delta-TaN (Fm-3m), dilute P solute; r²SCAN; volume change per P atom substituting for N: 11.1 Å3